crystal & system & method & remark & result \\
\hline
the aqueous cleavage of the Si-Ge bond of SiH2(GeH3)-GeH3 (a cluster model of SiGe) by HF2⁻ & 6 further explicit waters, etchant at 1 mol/L, associative path & r2SCAN-D4/SMD//B3LYP-D4 & this method missed its lab check; rough, as its top isn't a saddle; ωB97M-V's barriers for Ge and SiGe are far above those from measured etch rates & activation free energy at 25 °C (largest rise from the reactants or any earlier minimum) 90.2 kJ/mol; base-10 logarithm of the per-bond Eyring rate in s⁻¹ at 25 °C and an etchant concentration of 1 mol L⁻¹ -3.0 \\
the aqueous cleavage of the Si-Ge bond of SiH(OH)2-GeH3 (a cluster model of SiGe) by acid hydrolysis with H3O⁺ & 3 further explicit waters, etchant at 1 mol/L, direct path with no adduct & ωB97M-V/C-PCM//B3LYP-D4 & this method missed its lab check; probably too high, as the hydronium must stay beside the bond; ωB97M-V's barriers for Ge and SiGe are far above those from measured etch rates & activation free energy at 25 °C (largest rise from the reactants or any earlier minimum) 138.5 kJ/mol; base-10 logarithm of the per-bond Eyring rate in s⁻¹ at 25 °C and an etchant concentration of 1 mol L⁻¹ -11.5 \\
wet-etch step in which H$_{2}$O$_{2}$ cleaves the Ga-N bond of GaF$_{2}$(H$_{2}$O)-NHGa(OH)$_{2}$(H$_{2}$O), a cluster representing GaN, in water without breaking its own O-O bond & 3 further explicit waters, etchant at 1 mol/L, a path on which the metal first binds the new group & LC-ωPBE-D3(BJ)/SMD//B3LYP-D4 & this method missed its lab check; the metal has fewer neighbors than in many solids, so may react far more easily than its film; the metal may hold too few waters; ωB97M-V's barriers on metals are below measured ones; forms with a further bridge, which can be much lower, were left out & activation free energy at 25 °C (largest rise from the reactants or any earlier minimum) 81.2 kJ/mol; base-10 logarithm of the per-bond Eyring rate in s⁻¹ at 25 °C and an etchant concentration of 1 mol L⁻¹ -1.4 \\
aqueous-phase acidic hydrolysis of the silicon–nitrogen bond by H$_{3}$O⁺ in silicon nitride modeled as the SiF$_{3}$-NHSiH$_{3}$ cluster & 2 further explicit waters, etchant at 1 mol/L, an alternative to the lowest path found, associative path & PBE0-D3(BJ)/SMD//B3LYP-D4 & this method missed its lab check; ωB97M-V's Si-N barriers are far below those from measured etch rates & activation free energy at 25 °C (largest rise from the reactants or any earlier minimum) 53.1 kJ/mol \\
hydrolytic cleavage of the silicon–germanium bond of the SiGe model compound Si(OH)F$_{2}$-GeH$_{3}$ by H2O in an aqueous medium & 3 further explicit waters, in pure water, associative path & ωB97M-V/SMD//B3LYP-D4 & this method missed its lab check; ωB97M-V's barriers for Ge and SiGe are far above those from measured etch rates & activation free energy at 25 °C (largest rise from the reactants or any earlier minimum) 69.6 kJ/mol; decadic logarithm of the Eyring–Polanyi rate per bond in s⁻¹ at 25 °C in neat water 0.6 \\
H$_{3}$O⁺-mediated Sn–O bond hydrolysis in Sn(OH)$_{3}$–OSn(OH)$_{3}$ (SnO$_{2}$ cluster model) in aqueous solution & 4 further explicit waters, etchant at 1 mol/L, hydrolysis & ωB97M-V/C-PCM//B3LYP-D4 & this method missed its lab check; the metal has fewer neighbors than in many solids, so may react far more easily than its film; the metal may hold too few waters; ωB97M-V's barriers on metals are below measured ones; forms with a further bridge, which can be much lower, were left out & activation free energy at 25 °C (largest rise from the reactants or any earlier minimum) 54.1 kJ/mol; base-10 logarithm of the per-bond Eyring rate in s⁻¹ at 25 °C and an etchant concentration of 1 mol L⁻¹ 3.3 \\
aqueous cleavage of the Sb-O bond of Sb(OH)2-OSb(OH)2 (a cluster model of the native oxide of a III-V compound of Sb) by acid hydrolysis with H3O⁺ & 3 further explicit waters, etchant at 1 mol/L, associative path & ωB97M-V/C-PCM//B3LYP-D4 & this method missed its lab check; probably too high, as the hydronium must stay beside the bond & activation free energy at 25 °C (largest rise from the reactants or any earlier minimum) 42.0 kJ/mol; base-10 logarithm of the per-bond Eyring rate in s⁻¹ at 25 °C and an etchant concentration of 1 mol L⁻¹ 5.4 \\
aqueous reaction Si(OH)$_{3}$-CH$_{3}$ + H2O (Si–C cleavage, low-k organosilicate cluster model) & 2 further explicit waters, in pure water, direct path with no adduct & r2SCAN-D4/SMD//B3LYP-D4 & this method missed its lab check & activation free energy at 25 °C (largest rise from the reactants or any earlier minimum) 192.0 kJ/mol; decadic logarithm of the Eyring–Polanyi rate per bond in s⁻¹ at 25 °C in neat water -20.8 \\
the aqueous cleavage of the Zr-O bond of Zr(OSiH3)2(OH)-OSiH3 (a cluster model of a silicate of Zr) by HCl & 3 further explicit waters, etchant at 1 mol/L, its parts already together, a path on which the metal first binds the new group & PBE0-D3(BJ)/SMD//B3LYP-D4 & this method missed its lab check; B3LYP-D4 and ωB97M-V disagree, so the saddle may be misplaced; the metal has fewer neighbors than in many solids, so may react far more easily than its film; the metal may hold too few waters; ωB97M-V's barriers on metals are below measured ones; forms with a further bridge, which can be much lower, were left out & activation free energy at 25 °C (largest rise from the reactants or any earlier minimum) 64.7 kJ/mol; log10 of the Eyring rate constant per bond (s⁻¹) at 25 °C and 1 M preassociated etchant 1.4 \\
hydrolytic cleavage of the germanium–silicon bond of the SiGe model compound Ge(SiH$_{3}$)(OH)$_{2}$-SiH$_{3}$ by H2O in an aqueous medium & 6 further explicit waters, in pure water, an alternative to the lowest path found, associative path & LC-ωPBE-D3(BJ)/SMD//B3LYP-D4 & this method missed its lab check; the vibrations don't confirm a saddle; ωB97M-V's barriers for Ge and SiGe are far above those from measured etch rates & activation free energy at 25 °C (largest rise from the reactants or any earlier minimum) 160.7 kJ/mol \\
aqueous reaction of H$_{3}$PO$_{4}$ with SnF$_{3}$-NHSn(OH)$_{3}$ (a model cluster for the oxidised surface of tin nitride) that breaks the Sn–N bond & 3 further explicit waters, etchant at 1 mol/L, a path on which the metal first binds the new group & ωB97M-V/SMD//B3LYP-D4 & this method missed its lab check; the metal has fewer neighbors than in many solids, so may react far more easily than its film; the metal may hold too few waters; ωB97M-V's barriers on metals are below measured ones; forms with a further bridge, which can be much lower, were left out & activation free energy at 25 °C (largest rise from the reactants or any earlier minimum) 87.4 kJ/mol; base-10 logarithm of the per-bond Eyring rate in s⁻¹ at 25 °C and an etchant concentration of 1 mol L⁻¹ -2.5 \\
wet-chemical scission of the organosilicate low-k model compound Si(OSiH$_{3}$)(CH$_{3}$)$_{2}$–OSiH$_{3}$ at its Si–O bond by HF combined with H$_{3}$PO$_{4}$ in aqueous medium & 3 further explicit waters, etchant at 1 mol/L, its parts already together, associative path & PBE0-D3(BJ)/SMD//B3LYP-D4 & this method missed its lab check & activation free energy at 25 °C (largest rise from the reactants or any earlier minimum) 88.3 kJ/mol; log10 of the Eyring rate constant per bond (s⁻¹) at 25 °C and 1 M preassociated etchant -2.7 \\
Hf-O bond breaking by HF(aq) plus H$_{3}$O⁺(aq) in HfO$_{2}$ modeled as a Hf(OH)$_{3}$-OHf(OH)$_{3}$ cluster & 3 further explicit waters, etchant at 1 mol/L, its parts already together, a path on which the metal first binds the new group & ωB97M-V/SMD//B3LYP-D4 & this method missed its lab check; the metal has fewer neighbors than in many solids, so may react far more easily than its film; the metal may hold too few waters; ωB97M-V's barriers on metals are below measured ones; forms with a further bridge, which can be much lower, were left out & activation free energy at 25 °C (largest rise from the reactants or any earlier minimum) 51.6 kJ/mol; log10 of the Eyring rate constant per bond (s⁻¹) at 25 °C and 1 M preassociated etchant 3.8 \\
Si–Br bond-breaking reaction of Si(SiH$_{3}$)$_{3}$–Br, a cluster model for Si following halogen-based etching, with HF$_{2}$⁻(aq) & 1 further explicit water, etchant at 1 mol/L, associative path & r2SCAN-D4/SMD//B3LYP-D4 & this method missed its lab check; rough, as its top isn't a saddle; with so few waters the barrier may be far off & activation free energy at 25 °C (largest rise from the reactants or any earlier minimum) 32.8 kJ/mol; base-10 logarithm of the per-bond Eyring rate in s⁻¹ at 25 °C and an etchant concentration of 1 mol L⁻¹ 7.0 \\
the aqueous cleavage of the Sc-O bond of Sc(OH)F(H2O)-OSc(OH)2(H2O) (a cluster model of Sc2O3) by HCl & 3 further explicit waters, etchant at 1 mol/L, its parts already together, an alternative to the lowest path found, a path on which the metal first binds the new group & PBE0-D3(BJ)/SMD//B3LYP-D4 & this method missed its lab check; the metal has fewer neighbors than in many solids, so may react far more easily than its film; the metal may hold too few waters; ωB97M-V's barriers on metals are below measured ones; forms with a further bridge, which can be much lower, were left out & activation free energy at 25 °C (largest rise from the reactants or any earlier minimum) 49.3 kJ/mol \\